First-principles data

HSE06 gives monoclinic Sr₄AgO₄(O₂) (space group C2/c) a calculated bandgap of 1.98 eV.
r²SCAN predicts that orthorhombic Co₃Ni (space group Pmma) has a bulk elastic modulus of 226 GPa.
HSE06 gives cubic K₄Li₄Mo₃Se₇ (space group Fm-3m) a calculated Eg^dir of 1.61 eV and a calculated energy gap including spin-orbit interaction of 1.39 eV.
r²SCAN+rVV10 predicts that full-Heusler MgPd₂Sb has a net spin moment of 0.00 μB/atom.
r²SCAN+U+rVV10 predicts that tetragonal Sr₂CuO₂I₂ (space group P4/mnc) has an atomic volume of 24.3 Å^3/atom.
r²SCAN+rVV10 predicts that hexagonal Na₄Mg₂Sn₆B₉N₉Se₁₆ (space group P-6m2) has a shear modulus of elasticity of 27 GPa and a Young's modulus E of 68 GPa.
r²SCAN+U predicts that orthorhombic LuCuO₃ (space group Pnma) has a net spin moment of 0.00 μB/atom.
In the lab, Nb3Ge (Pm-3n) shows a density of 8.47 g/cm³ (β-W type, X-ray density). r²SCAN predicts that A15 triniobium germanide (space group Pm-3n) has a volumetric mass density of 8.57 g/cc, a ΔE vs. competing phases of 50 meV per atom, a cohesive energy per atom of 6.11 eV atom⁻¹ and a N(EF) of 1.33 per eV per atom.
r²SCAN predicts that hexagonal ScNb₃O₆ (space group P6₃/mcm) has a volumetric mass density of 5.87 g/cc, a ΔE vs. competing phases of -46 meV per atom and a cohesive energy per atom of 6.99 eV atom⁻¹.
r²SCAN gives tetragonal MgTaCN (space group P4/mmm) an E_form of -0.78 eV atom⁻¹.
r²SCAN+rVV10 gives monoclinic Sc₃In₂Te₆(001) (space group C2/m) a surface energy of 0.25 J m-2.
r²SCAN predicts that orthorhombic dinickel boride(310) (space group Cmce) (NM calculation) has a surface energy of 2.44 J m-2.
r²SCANh predicts that tetragonal Ca₂₄PdSn₃O₃₀(O₂) (space group P4mm) has an E_form of -2.85 eV atom⁻¹.
GGA-PBEsol predicts that cubic La₄MgNi(210) (space group F-43m) (NM calculation) has a surface energy of 0.96 J m-2.
HSE06 predicts that K2Si2O5 (space group P21/c) has a calculated Eg^dir of 6.16 eV.
Experiment gives BeI2 (phase not stated) a formation enthalpy of -192.6 kJ/mol. HSE06+D3 predicts that orthorhombic beryllium diiodide (space group Ibam) has an E_form of -0.60 eV atom⁻¹.
r²SCAN predicts that rhombohedral Ba₄Zn₄Ge₁₉(02-21) (space group R3c) (remark: may be polar) has a surface energy of 0.79 J m-2.
r²SCAN predicts that rhombohedral Hf₂Ta₅Fe₆ (space group R-3m) has a largest atom-resolved magnetic moment of 2.25 μ_B, a μ0M of 0.00 T, an absolute value of the spin polarization at EF of 0.00 % and an energy of the lowest non-ferromagnetic order relative to the ferromagnetic state of -18 meV per magnetic atom.
r²SCAN+U predicts that triclinic Sr₃Cu₂Mo₄O₁₆ (space group P1) has a net spin moment of 0.00 μB/atom.
Measurements on MgF2 (Pbcn) find a bulk modulus of 69 GPa (α-PbO2 type). r²SCAN predicts that alpha-PbO2-type magnesium difluoride has a bulk elastic modulus of 102 GPa.
HSE06, as a correction to r²SCAN+rVV10 gives monoclinic LiAgF₄(001) (space group P2₁/c) a HSE06-calculated ionization energy (IE) of 9.86 eV and an EA (HSE06, most stable surface) of 6.69 eV.
HSE06 gives trigonal Sc₂Ge₃Cl₁₂ (space group P31m) a calculated bandgap of 3.73 eV.
r²SCAN gives Al24GeSi5O48 (space group P2/m) an E_form of -3.15 eV atom⁻¹.
r²SCAN predicts that the (011) surface of BiNbO4 (space group C2/c) has a surface energy of 0.58 J m-2.